Calculated properties

Calculations on GdBi₃O₆ (P2/c, monoclinic) with DFT-r2SCAN yield a crystallographic density D_x of 8.32 g/cm^3 and a cohesive energy of 4.68 eV/atom.
With DFT-r2SCAN, we obtain for Cs2LiCu3F12 (R-3m) a largest atomic magnetic moment of 1.17 Bohr magnetons, a net magnetization of 0.00 T and a min(E_non-FM) − E_FM of -95 meV per magnetic atom.
With DFT-r2SCAN, we obtain for Ni2Si3B (R3m) a net magnetization of 0.00 μB/atom.
With r2SCAN+U, we obtain for CoZrBr₆ (P2₁, monoclinic) a cell volume per atom of 35.6 Å3/atom.